{"formula": "CuNi2Si", "sg": "P4/mmm, no. 123", "xc": "r²SCAN", "V/N [Å³/atom]": 10.7}
{"formula": "Ag3Pt5", "sg": "Amm2, no. 38", "xc": "AM05", "V/N [Å³/atom]": 15.5}
{"formula": "cubic CdO2", "sg": "Pa-3", "xc": "PET-MAD-S 1.6 (machine-learned potential)", "V/N [Å³/atom]": 12.5}
{"formula": "Cu2CoSiSe2Te2", "sg": "C2, no. 5", "xc": "r²SCAN+rVV10", "remark": "not the ground state", "V/N [Å³/atom]": 23.0}
{"formula": "ordered GaSe1.75S0.25", "sg": "P1, no. 1", "xc": "HSE", "V/N [Å³/atom]": 26.8}
{"formula": "RaSnF6", "sg": "R-3, no. 148", "case": "under 6 GPa", "xc": "r²SCAN", "V/N [Å³/atom]": 13.9}
{"formula": "CaFePtSi2", "sg": "I-4m2, no. 119", "xc": "HSE12", "V/N [Å³/atom]": 16.0}
{"formula": "Y3Sc2GaN6", "sg": "P4/mmm, no. 123", "xc": "PET-MAD-S 1.6 (machine-learned potential)", "V/N [Å³/atom]": 13.0}
{"formula": "WAlSeS3", "sg": "Amm2, no. 38", "xc": "SevenNet-l3i5 (machine-learned potential)", "V/N [Å³/atom]": 20.3}
{"formula": "LaFe2Ge2", "sg": "I4/mmm, no. 139", "xc": "r²SCAN+SOC", "V/N [Å³/atom]": 17.2}
{"formula": "Sr2CdP2", "sg": "P3m1, no. 156", "xc": "PET-OMat-S (machine-learned potential)", "V/N [Å³/atom]": 29.0}
{"formula": "Sc4PSe3", "sg": "Pm-3m, no. 221", "xc": "LDA", "V/N [Å³/atom]": 18.8}
{"formula": "InAl2P3", "sg": "Imm2, no. 44", "case": "under 3 GPa", "xc": "r²SCAN", "V/N [Å³/atom]": 21.3}
{"formula": "AgAlF6", "sg": "R-3, no. 148", "xc": "SOGGA11", "V/N [Å³/atom]": 14.8}
{"formula": "Cu2ZnSiS2Se2", "sg": "Fmm2, no. 42", "case": "under 6 GPa", "xc": "rev-vdW-DF2", "V/N [Å³/atom]": 18.4}
{"formula": "BaFeRhP2", "sg": "I-4m2, no. 119", "xc": "MS-PBEl", "V/N [Å³/atom]": 18.9}